Computed values

DFT-r2SCAN predicts that YSc₂N₃ [C2/m] (biaxial ε_∥ = +1%, (100) plane) has a calculated band-gap energy of 0.4 eV.
PBE+SOC predicts that CaCdSn2 [P4/mmm] (+2.4% biaxial strain in the (001) plane) has a calculated band-gap energy of 0.0 eV.